DFT results

formula, system, functional, remark, result
"tetragonal Hf0.5Zr0.5O2:Gd,Ta (P42/nmc, 12.5% Gd and 12.5% Ta relative to all cations)", "stress-free, one quasi-random Hf12Zr12Gd4Ta4O64 cell", r2SCAN+rVV10, "the tetragonal cell is distorted, and is tetragonal only on average", mean Born effective charge of Gd 4.09 e; mean Born effective charge of Hf 5.33 e; mean Born effective charge of Zr 5.42 e; mean Born effective charge of Ta 6.04 e; mean Born effective charge of O -2.65 e
"tetragonal (P42/nmc) Hf0.5Zr0.5O2 with Gd on 12.5% of the cation sites, Ti on 6.25% of the cation sites and compensating vacancies on 3.12% of the O sites", "stress-free, one quasi-random Hf13Zr13Gd4Ti2O62 cell", r2SCAN+rVV10, "the tetragonal cell is distorted, and is tetragonal only on average", mean Born effective charge of Gd 4.04 e; mean Born effective charge of Hf 5.26 e; mean Born effective charge of Zr 5.37 e; mean Born effective charge of Ti 4.61 e; mean Born effective charge of O -2.64 e
"Gd-doped, O-deficient tetragonal HfO2 (P42/nmc) with Gd on 12.5% of cation sites and compensating vacancies on 3.12% of O sites", "clamped to the polar phase's (001) plane at +2% biaxial strain, in its own lowest orientation, one quasi-random Hf28Gd4O62 cell", r2SCAN+rVV10, "the tetragonal cell is distorted, and is tetragonal only on average", mean Born effective charge of Gd 3.95 e; mean Born effective charge of Hf 5.09 e; mean Born effective charge of O -2.55 e
tetragonal (P42/nmc) HfO2 with Gd on 6.25% of the cation sites and F on 3.12% of the anion sites, "stress-free, one quasi-random Hf30Gd2O62F2 cell", r2SCAN+rVV10, "the tetragonal cell is distorted, and is tetragonal only on average", mean Born effective charge of Gd 4.01 e; mean Born effective charge of Hf 5.21 e; mean Born effective charge of O -2.60 e; mean Born effective charge of F -1.57 e
monoclinic (P21/c) ZrO2 with Gd on 6.25% and Ti on 3.12% of cation sites and compensating vacancies on 1.56% of O sites, "stress-free, one quasi-random Zr29Gd2TiO63 cell", r2SCAN+rVV10, -, mean Born effective charge of Gd 4.03 e; mean Born effective charge of Zr 5.28 e; mean Born effective charge of Ti 4.70 e; mean Born effective charge of O -2.64 e
"polar orthorhombic (Pca2_1) ZrO2, Gd on 3.12% of cation sites, Ga on 3.12% of cation sites, compensating O vacancies on 1.56% of O sites", "stress-free, one quasi-random Zr30GdGaO63 cell", r2SCAN+rVV10, -, mean Born effective charge of Gd 4.07 e; mean Born effective charge of Zr 5.35 e; mean Born effective charge of Ga 3.44 e; mean Born effective charge of O -2.67 e
"Gd-doped, O-deficient tetragonal Hf0.5Zr0.5O2 (P42/nmc) with Gd on 12.5% of cation sites and compensating vacancies on 3.12% of O sites", "clamped to the polar phase's (001) plane at -2% biaxial strain, in its own lowest orientation, one quasi-random Hf14Zr14Gd4O62 cell", r2SCAN+rVV10, "the tetragonal cell is distorted, and is tetragonal only on average; nearer to cubic than to tetragonal", mean Born effective charge of Gd 4.08 e; mean Born effective charge of Hf 5.23 e; mean Born effective charge of Zr 5.33 e; mean Born effective charge of O -2.65 e
polar orthorhombic (Pca21) ZrO2 with Gd on 3.12% of the cation sites and Ta on 3.12% of the cation sites, "stress-free, one quasi-random Zr30GdTaO64 cell", r2SCAN+rVV10, -, mean Born effective charge of Gd 4.09 e; mean Born effective charge of Zr 5.38 e; mean Born effective charge of Ta 6.31 e; mean Born effective charge of O -2.68 e
"(Gd,Ti):HfO2, tetragonal P42/nmc, 6.25% Gd plus 3.12% Ti cation-site substitution with compensating vacancies on 1.56% of O sites", "stress-free, one quasi-random Hf29Gd2TiO63 cell", r2SCAN+rVV10, -, mean Born effective charge of Gd 4.06 e; mean Born effective charge of Hf 5.24 e; mean Born effective charge of Ti 4.86 e; mean Born effective charge of O -2.62 e
"(Gd,Ge):Hf0.5Zr0.5O2, tetragonal P42/nmc, 12.5% Gd plus 6.25% Ge cation-site substitution with compensating vacancies on 3.12% of O sites", "stress-free, one quasi-random Hf13Zr13Gd4Ge2O62 cell", r2SCAN+rVV10, "the tetragonal cell is distorted, and is tetragonal only on average", mean Born effective charge of Gd 4.04 e; mean Born effective charge of Hf 5.26 e; mean Born effective charge of Zr 5.34 e; mean Born effective charge of Ge 3.82 e; mean Born effective charge of O -2.61 e
"vacancy-compensated Gd-doped Pca2₁ ZrO2, Gd on 6.25% of cation sites and vacancies on 1.56% of O sites", "(001) film at +2% biaxial strain, one quasi-random Zr30Gd2O63 cell", r2SCAN+rVV10, -, mean Born effective charge of Gd 4.04 e; mean Born effective charge of Zr 5.34 e; mean Born effective charge of O -2.67 e
"tetragonal (P42/nmc) Hf0.5Zr0.5O2 with Gd on 12.5% of the cation sites, Ce on 6.25% of the cation sites and compensating vacancies on 3.12% of the O sites", "stress-free, one quasi-random Hf13Zr13Gd4Ce2O62 cell", r2SCAN+rVV10, "the tetragonal cell is distorted, and is tetragonal only on average; nearer to cubic than to tetragonal", mean Born effective charge of Gd 4.07 e; mean Born effective charge of Hf 5.26 e; mean Born effective charge of Zr 5.38 e; mean Born effective charge of Ce 5.26 e; mean Born effective charge of O -2.66 e
"Gd-doped, O-deficient tetragonal ZrO2 (P42/nmc) with Gd on 12.5% of cation sites and compensating vacancies on 3.12% of O sites", "clamped to the polar phase's (111) plane at 0% biaxial strain, in its own lowest orientation, one quasi-random Zr28Gd4O62 cell", r2SCAN+rVV10, "the tetragonal cell is distorted, and is tetragonal only on average", mean Born effective charge of Gd 4.04 e; mean Born effective charge of Zr 5.38 e; mean Born effective charge of O -2.69 e
"vacancy-compensated Gd-doped HfO2 (monoclinic, P21/c) with 12.5% Gd on cation sites and 3.12% vacancies on O sites", "stress-free, one quasi-random Hf28Gd4O62 cell", r2SCAN+rVV10, -, mean Born effective charge of Gd 3.96 e; mean Born effective charge of Hf 5.08 e; mean Born effective charge of O -2.55 e
"vacancy-compensated Gd-doped Pca2₁ Hf0.5Zr0.5O2, Gd on 6.25% of cation sites and vacancies on 1.56% of O sites", "stress-free, one quasi-random Hf15Zr15Gd2O63 cell", r2SCAN+rVV10, -, mean Born effective charge of Gd 4.03 e; mean Born effective charge of Hf 5.22 e; mean Born effective charge of Zr 5.29 e; mean Born effective charge of O -2.63 e